DFT results

According to PBEsol, CsAg2RhCl6 (cesium silver rhodium chloride) (space group R-3) has an average electron effective mass of 2.52 m0.
At the EAM (force field) level, intermetallic TaMo6 (space group R-3m) shows a lowest Γ-point phonon frequency excluding acoustic modes (imaginary reported as negative) of 138.7 cm^-1.
At the WC level, intermetallic TaAlSn (space group Imma) shows a volume of 23 Å³ per atom.
According to HSE06, YAl2Ge2 (space group P-3m1) (remark: without LO-TO splitting) has a highest optical phonon frequency at Γ of 305 cm^-1.
According to GFN1-xTB (tight binding), Ti6N (titanium nitride) (space group P-31m) ((0001) in-plane biaxial strain of +1.5%) (remark: without LO-TO splitting) has a highest optical phonon frequency at Γ of 323 cm^-1.
At the PBEsol level, La2PtZnN (lanthanum platinum zinc nitride) (space group P4/mmm) shows an elastic stiffness constant C33 of 169.3 GPa, an elastic stiffness constant C44 of 42.63 GPa, an isotropic Poisson ratio (VRH) of 0.302, a polycrystalline longitudinal elastic wave velocity vl of 4.207 km/s, a polycrystalline shear wave velocity of 2.240 km/s and an elastic Debye temperature θD of 274.4 K.
According to rev-vdW-DF2, intermetallic InBi (space group P4/nmm) ((001) in-plane biaxial strain of +1.6%) has a theoretical bandgap of 0.0 eV.
At the PBEsol level, BaCaAg2As2 (barium calcium silver arsenide) (space group P-3m1) ((11-20) in-plane biaxial strain of -1%) (remark: doubtful: the gap is so narrow that the bands may be crossed or inverted) shows a theoretical Eg^dir of 0.054 eV.
At the r2SCAN level, InAl2P3 (space group I-4m2) (at 8 GPa) shows a lowest Γ-point phonon frequency excluding acoustic modes (imaginary reported as negative) of 81.53 cm^-1, an isotropic average of the lattice thermal conductivity tensor at 300 K of 32.45 W/m·K, a κL perpendicular to c at 300 K of 38.39 W/m·K and a directionally averaged lattice thermal conductivity at 300 K without isotope scattering of 32.52 W/m·K.
In the lab, Sc2S3 (Fddd) shows a band gap of 2.8 eV. At the LDA level, Sc2S3 (space group C2/m) shows a theoretical bandgap of 0.9 eV.
As measured, Li2O (Fm-3m) has a band gap of 8.0 eV (single crystal). At the HSE06 level, antifluorite Li2O shows a theoretical bandgap of 6.6 eV.
At the rev-vdW-DF2 level, NbRuSi (niobium ruthenium silicide) (space group P-6m2) (+3% equibiaxial strain in (10-10), other strain components zero) shows a lowest Γ-point phonon frequency excluding acoustic modes (imaginary reported as negative) of 113.3 cm^-1.